Simulation summary

Crystal & Space group & Method & Result \\
\hline
tetragonal ordered Mg0.75Zn0.25Pt & I4/mmm, tetragonal & r2SCAN meta-GGA & states at Fermi level with spin-orbit coupling 0.21 per eV per atom; cohesive energy with spin-orbit coupling 4.21 eV/atom \\
Sc4MgPdCu2 & R-3m & r2SCAN meta-GGA & width of hyperbolic range 0.00 eV; mean interband ε2 from 800 to 2500 nm 30 \\
rhombohedral ordered Sr0.5Ca0.5In2O4 & R3m, rhombohedral & r2SCAN meta-GGA & mean Bader charge (Sr) 1.58 e; mean Bader charge (Ca) 1.57 e; mean Bader charge (In) 1.90 e; mean Bader charge (O) -1.34 e \\
Cu2MgTe3 & P21/m & r²SCAN+rVV10 & resistivity times mean free path along worst axis 285 ×10⁻¹⁶ Ω m² \\
monoclinic calcium ytterbium oxide Ca5YbO6 & C2/m, monoclinic & r2SCAN meta-GGA & permittivity at 633 nm (ε1) 3.2; permittivity at 633 nm (ε2) 0.96 \\
triclinic C8H7IO2Ru & P-1, triclinic & r²SCAN+rVV10 shifted to the HSE06 gap & onset of direct absorption at 1 per μm 3.72 eV; calculated onset above band gap 0.28 eV; onset of direct absorption at 10 per μm 4.46 eV; direct absorption at 589 nm 0.00 per μm; efficiency of an ideal solar cell 0.5 μm thick by direct absorption 0.7 % \\
rhombohedral cesium thallium lead bromide CsTlPb2Br6 & R3, rhombohedral & r²SCAN+rVV10 & volume 38.7 Å³ per atom \\
C4H14N2O10Te2V2 & P21/c & r²SCAN+U+rVV10 & energy above hull 175 meV/atom; density 3.09 g/cm³; formation energy with spin-orbit coupling -0.902 eV/atom \\